ZrSiC2 [P3m1], (0001)-plane biaxial strain: -2.4% | r2SCAN0 | calculated band gap 1.8 eV